When a Sn-on-P substitution in Al1 O4 P1 (Cmcm, No. 63) (1 out of 8) is calculated with PET-OMat-S (machine-learned potential), the substitution energy is 6.26 eV. When Bi1 Pd14 Zr1 (P4/mmm, No. 123) is calculated with r2SCAN, the lattice constant a is 5.662 Å and the unit-cell parameter c is 7.863 Å. When a two-dimensional (2D) nanosheet of Pd1 Pt3 S8 (R-3m, No. 166) (number of layers: 1) is calculated with PET-MAD-S 1.6+D3(BJ) (machine-learned potential), the formation energy is -0.38 eV per atom. We ran r2SCAN on a neutral Mg vacancy defect (14-fold site) in Al4 Ca1 Mg8 (C2/m, No. 12) (supercell size: 26 atoms, reference: pure elements) and found that its defect formation energy is 1.01 eV.